Simulation summary

Task: estimate the transition-state theory on ωB97M-V//r2SCAN+rVV10 result for the reaction O-[C3H9Si]* + RuCpEt(CO)2 → O-Ru(C5H5)(CO)2* + [C3H9Si]Et (RuCpEt(CO)2 = dicarbonyl(cyclopentadienyl)(ethyl)ruthenium) at a full inhibitor layer of (dimethylamino)trimethylsilane (bound by SiMe3(NMe2) + H* → SiC3H9* + C2H7N; 2.8 per nm²), less one molecule per cell, on amorphous SiO2 surface with an OH density of 4.1 nm⁻² (1.45 nm² cell, gas at 10 Pa) (remark: not checked against measurements; from a constrained structure, not a true saddle; one patch of a glass that a learned potential made; the final products' energy is unknown; the slab has a lower form; with estimated vibrations).
Answer: log10 of the site-normalised net rate (s⁻¹) at 150 °C, parallel reactions not considered -51.4, log10 of the site-normalised net rate (s⁻¹) at 250 °C, parallel reactions not considered -41.8 and log10 of the site-normalised net rate (s⁻¹) at 350 °C, parallel reactions not considered -35.3

Task: estimate the transition-state theory on r2SCAN+rVV10 result for the reaction [C4H9O3P]H* + HfCl4 → [C4H9O3P]HfCl3* + HCl at a full inhibitor layer of butylphosphonic acid (bound by BuPO3H2 → PC4H10O3* + ½ H2; 5.9 per nm²), less one molecule per cell, on bare Mo(110) (1.54 nm² cell, gas at 10 Pa) (remark: not checked against measurements; a higher saddle may lie on the way; a lower path may exist; the reference layer relaxed to a lower form; with estimated vibrations).
Answer: log10 of the site-normalised net rate (s⁻¹) at 150 °C, parallel reactions not considered -23.4, log10 of the site-normalised net rate (s⁻¹) at 250 °C, parallel reactions not considered -19.0 and log10 of the site-normalised net rate (s⁻¹) at 350 °C, parallel reactions not considered -16.0

Task: estimate the transition-state theory on optB88-vdW//r2SCAN+rVV10 result for the reaction [C4H9S]* + RuCpEt(CO)2 → [C4H9S]Ru(C5H5)Et(CO)* + CO (RuCpEt(CO)2 = dicarbonyl(cyclopentadienyl)(ethyl)ruthenium) at a full inhibitor layer of butanethiol (bound by BuSH → C4H9S* + ½ H2; 5.7 per nm²), less one molecule per cell, on clean (0001) facet of Ru (1.57 nm² cell, gas at 10 Pa) (remark: not checked against measurements; from a constrained structure, not a true saddle; the final products' energy is unknown; with estimated vibrations).
Answer: log10 of the site-normalised net rate (s⁻¹) at 150 °C, parallel reactions not considered -26.3, log10 of the site-normalised net rate (s⁻¹) at 250 °C, parallel reactions not considered -21.9 and log10 of the site-normalised net rate (s⁻¹) at 350 °C, parallel reactions not considered -18.8

Task: estimate the transition-state theory on rev-vdW-DF2//r2SCAN+rVV10 result for the reaction RuCp2 → C10H9Ru* + H* (by C-H scission, on the surface's metal atoms; RuCp2 = bis(cyclopentadienyl)ruthenium) at a full inhibitor layer of bis(dimethylamino)dimethylsilane (bound by SiMe2(NMe2)2 → SiC4H12N* + C2H6N*; 1.1 per nm²) on clean (100)-oriented TiN surface (1.78 nm² cell, gas at 10 Pa) (remark: not checked against measurements; assumes that the H is carried off; its electronic state is in doubt; with estimated vibrations).
Answer: log10 of the site-normalised net rate (s⁻¹) at 150 °C, parallel reactions not considered -15.6, log10 of the site-normalised net rate (s⁻¹) at 250 °C, parallel reactions not considered -12.5 and log10 of the site-normalised net rate (s⁻¹) at 350 °C, parallel reactions not considered -10.4

Q: What does transition-state theory on HSE06-D3(BJ)//r2SCAN+rVV10 give for the reaction [C4H10N]H* + Ru(EtCp)2 → [C4H10N]Ru(EtCp)* + EtCpH (Ru(EtCp)2 = bis(ethylcyclopentadienyl)ruthenium) at a full inhibitor layer of butylamine (bound by BuNH2 → C4H11N*; 1.7 per nm²) on amorphous Si3N4 with 4.3 NH2 and 4.3 NH per nm² (1.16 nm² cell, gas at 10 Pa) (remark: not checked against measurements; a spectator ligand has slipped on or left its metal; an unconfirmed saddle; its edge-sharing tetrahedra may be unusually reactive; one patch of a glass that a learned potential made; other bonds change too; the slab has a lower form; with estimated vibrations)?
A: The log10 of the site-normalised net rate (s⁻¹) at 150 °C, parallel reactions not considered is -32.6, the log10 of the site-normalised net rate (s⁻¹) at 250 °C, parallel reactions not considered is -26.7 and the log10 of the site-normalised net rate (s⁻¹) at 350 °C, parallel reactions not considered is -22.6.

Task: estimate the transition-state theory on HSE06-D3(BJ)//r2SCAN+rVV10 result for the reaction OH* + aniline → NHPh* + H2O on (-111) facet of monoclinic HfO2 bearing 2.3 terminal and 2.3 bridging hydroxyl (OH) groups per square nanometer (1.31 nm² cell, gas at 10 Pa) (remark: r2SCAN+rVV10 missed its lab check on sticking probabilities; a lower path may exist; an unconfirmed saddle; with estimated vibrations).
Answer: log10 of the site-normalised net rate (s⁻¹) at 150 °C, parallel reactions not considered -3.2, log10 of the site-normalised net rate (s⁻¹) at 250 °C, parallel reactions not considered 0.6, log10 of the site-normalised net rate (s⁻¹) at 350 °C, parallel reactions not considered 2.5 and log10 of the site-normalised net rate (s⁻¹) at 450 °C, parallel reactions not considered 2.5

Q: What does transition-state theory on HSE06-D3(BJ)//r2SCAN+rVV10 give for the reaction WF6 → WF5* + F* at a full inhibitor layer of aniline (bound by aniline + OH* → C6H6N* + H2O; 4.5 per nm²) on amorphous Al2O3 surface with an OH density of 7.2 nm⁻² (1.11 nm² cell, gas at 10 Pa) (remark: not checked against measurements; a higher saddle may lie on the way; one patch of a glass that a learned potential made; the product can fall back, so it assumes a further step that takes 1 s; the slab has a lower form; with estimated vibrations)?
A: The log10 of the site-normalised net rate (s⁻¹) at 250 °C, parallel reactions not considered is -35.7, the log10 of the site-normalised net rate (s⁻¹) at 400 °C, parallel reactions not considered is -30.6 and the log10 of the site-normalised net rate (s⁻¹) at 550 °C, parallel reactions not considered is -27.4.

Q: What does transition-state theory on rev-vdW-DF2//r2SCAN+rVV10 give for the reaction Si-H* + PCl3 → Si-Cl* + PHCl2 on Si(110), with one H on each top Si atom (1.25 nm² cell, gas at 10 Pa) (remark: this method missed its lab check on sticking probabilities)?
A: The log10 of the site-normalised net rate (s⁻¹) at 150 °C, parallel reactions not considered is -18.0, the log10 of the site-normalised net rate (s⁻¹) at 250 °C, parallel reactions not considered is -14.5, the log10 of the site-normalised net rate (s⁻¹) at 350 °C, parallel reactions not considered is -12.1 and the log10 of the site-normalised net rate (s⁻¹) at 450 °C, parallel reactions not considered is -10.3.